r2SCAN predicts that a neutral Ge vacancy in YRhGe in Pnma (24-atom cell, from the pure elements) has an E_form of 2.85 eV.
r2SCAN gives a neutral Ta vacancy defect (VTa) in trigonal tantalum tungsten nitride TaWN in P3m1, #156 (27-site supercell, all Δμ = 0 relative to the elemental phases) (remark: doubtful) an E_form of 0.21 eV.
optB88-vdW predicts that a neutral As vacancy defect (VAs) (site 2 of 3) in rhombohedral ordered AlAs0.6Sb0.4 in R3m, #160 (40-site supercell, all Δμ = 0 relative to the elemental phases) (remark: doubtful: it includes the strain energy of another functional's geometry) has an E_form of 3.13 eV.
HSE06 gives neutral Li in an interstitial position (Li_{i}) in monoclinic ordered ZnSe0.5Te0.5 in Cm, #8 (36-site supercell, all Δμ = 0 relative to the elemental phases) (remark: doubtful: it includes the strain energy of another functional's geometry) an E_form of 0.91 eV.
r2SCAN predicts that a neutral Al-on-Si antisite (AlSi) in trigonal Ti3Al3Si2C4 in P-3m1, #164 (48-site supercell, all Δμ = 0 relative to the elemental phases) (remark: doubtful: the cells may differ in a second way, such as a distortion that only some of them made, so their differences needn't come from the stated change) has an E_form of 0.09 eV.
r2SCAN predicts that a neutral Ge vacancy defect (VGe) in tetragonal calcium rhodium germanide CaRh2Ge2 in I4/mmm, #139 (25-site supercell, all Δμ = 0 relative to the elemental phases) has an E_form of 3.07 eV.
PET-OMAD-S (machine-learned potential) gives a neutral Ti vacancy defect (VTi) (site 5 of 5) in orthorhombic Ti7WCu8 intermetallic in Amm2, #38 (32-site supercell, all Δμ = 0 relative to the elemental phases) an E_form of 2.77 eV.
r²SCAN+SOC predicts that a neutral Ir-on-In antisite in ZrIr2In in P4/mmm (32-atom cell, from the pure elements) has an E_form of -0.98 eV.
vdW-DF-C09 predicts that a neutral Au-on-Zn antisite (AuZn) (11-fold site) in hexagonal Au2Zn3Sn2 intermetallic in P6_3/mmc, #194 (42-site supercell, all Δμ = 0 relative to the elemental phases) (remark: doubtful: it includes the strain energy of another functional's geometry) has an E_form of -0.40 eV.
GAM predicts that a neutral Co vacancy defect (VCo) in tetragonal cobalt gold sulfide Co2AuS4 in I4_1/amd, #141 (28-site supercell, all Δμ = 0 relative to the elemental phases) (remark: doubtful: it includes the strain energy of another functional's geometry) has an E_form of 2.10 eV.
PET-OMAD-S (machine-learned potential) gives neutral C in an interstitial position (C_{i}) in hexagonal lanthanum lead selenide La5Pb3Se in P6_3/mcm, #193 (36-site supercell, all Δμ = 0 relative to the elemental phases) an E_form of 0.93 eV.
r2SCAN gives a neutral As interstitial in Ga6P2As3Sb in Pmm2 (24-atom cell, from the pure elements) an E_form of 3.34 eV.